| crystal | theory | remark | result |
|---|---|---|---|
| non-crystalline Sb-Te-Ge (30 at.% Te and 29 at.% Ge, balance Sb) | r²SCAN with HSE06's shift | a learned potential made the glass | n at 1550 nm 5.566 |
| non-crystalline yttrium zirconium niobium oxide (Y0.64Zr0.26Nb0.1O1.73) | r²SCAN with HSE06's shift | a learned potential made the glass | calculated Tauc band gap 4.76 eV; n at 633 nm 2.065 |
| non-crystalline zirconium magnesium oxide (Zr0.53Mg0.47O1.53) | r²SCAN | a learned potential made the glass | ε(0) 19.4 |
| non-crystalline silicon boron oxide (Si0.65B0.35O1.825) | r²SCAN with HSE06's shift | a learned potential made the glass | calculated Tauc band gap 8.22 eV; n at 633 nm 1.453 |
| non-crystalline hafnium silicon titanium aluminum oxide (Hf0.72Si0.13Ti0.08Al0.07O1.965) | r²SCAN with HSE06's shift | a learned potential made the glass | calculated Tauc band gap 4.45 eV; n at 633 nm 2.008 |
| non-crystalline AlSiON (20.9 at.% Al, 18.5 at.% Si, 44.8 at.% O and 15.7 at.% N) | r²SCAN+rVV10 | a learned potential made the glass | mass density 2.940 g/cm^3; elastic modulus 150 GPa; average coordination number of the cations 4.23; avg. bond length 1.758 Å; formation energy -2.54 eV/atom |
| non-crystalline Ge-Se-As (33 at.% Se and 22 at.% As, balance Ge) | r²SCAN with HSE06's shift | a learned potential made the glass | n at 1550 nm 3.966 |
| non-crystalline tantalum aluminum oxide (Ta0.72Al0.28O2.22) | r²SCAN with HSE06's shift | a learned potential made the glass | calculated Tauc band gap 4.82 eV; n at 633 nm 1.960 |
| non-crystalline Hf-Al-Si-O (cation ratio Hf:Al:Si = 88:7:5) | r²SCAN | a learned potential made the glass | ε(0) 17.1 |
| non-crystalline AlSiZrON (20 at.% Al, 18 at.% Si, 2 at.% Zr, 40.2 at.% O and 19.8 at.% N) | r²SCAN+rVV10 | a learned potential made the glass | mass density 3.061 g/cm^3; elastic modulus 163 GPa; average coordination number of the cations 4.33; avg. bond length 1.796 Å; formation energy -2.42 eV/atom |
| non-crystalline lanthanum tantalum hafnium oxide (La0.42Ta0.31Hf0.27O1.945) | r²SCAN with HSE06's shift | a learned potential made the glass | calculated Tauc band gap 5.19 eV; n at 633 nm 2.062 |
| non-crystalline (Sn0.61Zr0.24Si0.15)O2 | r²SCAN with HSE06's shift | a learned potential made the glass | calculated Tauc band gap 3.29 eV; n at 633 nm 1.992 |
| non-crystalline titanium hafnium lead oxide (Ti0.61Hf0.31Pb0.08O1.92) | r²SCAN with HSE06's shift | a learned potential made the glass | calculated Tauc band gap 3.92 eV; n at 633 nm 2.313 |
| non-crystalline hafnium tantalum zirconium lead oxide (Hf0.61Ta0.17Zr0.17Pb0.05O2.035) | r²SCAN with HSE06's shift | a learned potential made the glass | calculated Tauc band gap 4.95 eV; n at 633 nm 2.122 |
| amorphous As39Sb17In13Te31 | r²SCAN+rVV10 | a learned potential made the glass | mass density 5.663 g/cm^3; elastic modulus 27.7 GPa; mean coordination number 3.04; avg. bond length 2.730 Å; formation energy -0.00993 eV/atom |
| non-crystalline AlSiYON (20.4 at.% Al, 11.8 at.% Si, 7.1 at.% Y, 52.9 at.% O and 7.9 at.% N) | r²SCAN+rVV10 | a learned potential made the glass | mass density 3.366 g/cm^3; elastic modulus 114 GPa; average coordination number of the cations 4.59; avg. bond length 1.890 Å; formation energy -2.99 eV/atom |
| amorphous Ge25Ga16Se59 | r²SCAN with HSE06's shift | a learned potential made the glass; this method failed a lab check: Tauc gap, between like materials | calculated Tauc band gap 1.53 eV |
| non-crystalline (Al0.61B0.39)2O3 | r²SCAN+rVV10 | a learned potential made the glass | mass density 2.674 g/cm^3; elastic modulus 102 GPa; average coordination number of the cations 4.01; avg. bond length 1.680 Å; formation energy -2.93 eV/atom |
| non-crystalline indium germanium aluminum oxide (In0.59Ge0.3Al0.11O1.65) | r²SCAN+rVV10 | a learned potential made the glass | mass density 5.839 g/cm^3; elastic modulus 99.1 GPa; average coordination number of the cations 5.22; avg. bond length 2.028 Å; formation energy -1.92 eV/atom |
| non-crystalline SiBAlON (30.1 at.% Si, 4.7 at.% B, 4.3 at.% Al, 35.3 at.% O and 25.6 at.% N) | r²SCAN+rVV10 | a learned potential made the glass | mass density 2.748 g/cm^3; elastic modulus 152 GPa; average coordination number of the cations 3.89; avg. bond length 1.673 Å; formation energy -2.06 eV/atom |
| non-crystalline gallium silicon zinc oxide (Ga0.44Si0.3Zn0.26O1.52) | r²SCAN+rVV10 | a learned potential made the glass | mass density 4.065 g/cm^3; elastic modulus 83.8 GPa; average coordination number of the cations 4.22; avg. bond length 1.835 Å; formation energy -2.23 eV/atom |
| non-crystalline Te-Ge-As (29 at.% Ge and 5 at.% As, balance Te) | r²SCAN with HSE06's shift | a learned potential made the glass | n at 1550 nm 4.301 |
| amorphous Ge50S50 | r²SCAN+rVV10 | a learned potential made the glass | mass density 3.679 g/cm^3; elastic modulus 35.2 GPa; avg. bond length 2.372 Å; formation energy -0.165 eV/atom |
| non-crystalline silicon phosphorus yttrium oxide (Si0.62P0.3Y0.08O2.11) | r²SCAN | a learned potential made the glass | ε(0) 4.57 |
| amorphous As26Ge16Se58 | r²SCAN+rVV10 | a learned potential made the glass | mass density 4.316 g/cm^3; elastic modulus 15.7 GPa; mean coordination number 2.58; avg. bond length 2.410 Å; formation energy -0.108 eV/atom |
| amorphous Sn69Si20Hf11 oxide | r²SCAN | a learned potential made the glass | ε(0) 13.0 |
| non-crystalline SiMgON (33.7 at.% Si, 3.7 at.% Mg, 45.7 at.% O and 16.9 at.% N) | a learned potential | - | mass density 2.553 g/cm^3; total atomic number density 76.72 atoms/nm³; average coordination number of the cations 4.071 |
| amorphous Ge21Se43Te36 | r²SCAN | a learned potential made the glass | ε(0) 13.7 |
| amorphous La61Al29Ba10 oxynitride with 31% N | r²SCAN | a learned potential made the glass | ε(0) 23.8 |
| amorphous Zr37Ta31La24Si8 oxide | r²SCAN | a learned potential made the glass | ε(0) 19.5 |
| a-Co-B-P (10 at.% B and 9 at.% P, balance Co) | r²SCAN | a learned potential made the glass | mass density 8.268 g/cm^3; mean coordination number 12.1; avg. bond length 2.441 Å; formation energy -0.00913 eV/atom |
| amorphous Ge22Ag6Se43Te29 | r²SCAN+rVV10 | a learned potential made the glass | mass density 5.024 g/cm^3; elastic modulus 19.8 GPa; mean coordination number 2.81; avg. bond length 2.555 Å; formation energy -0.0637 eV/atom |